{"compound": "Na2PtS2", "space_group": "Immm", "system": "(010) face, 6.6 Å film", "method": "DFT-HSE06", "EA [eV]": 2.87}
{"compound": "orthorhombic AgAlO2", "system": "(100) face, 5.3 Å film", "method": "HISS+SOC", "EA [eV]": 2.85}